Simulation summary

Q: What does LDA on r2SCAN+rVV10 geometries give for an unsupported 6-cation-layer HfO2 (001) slab cleaved from the monoclinic P21/c phase (2×1, bare, 2 Dy for Hf and 1 O vacancy per cell (53 Å²), dopants in the cation layer just beneath the outermost one) (remark: the same calculation in r2SCAN+rVV10 missed its lab check; includes a lasting rearrangement of the host)?
A: The Dy segregation energy relative to the film centre, negative when favourable is -0.419 eV per Dy.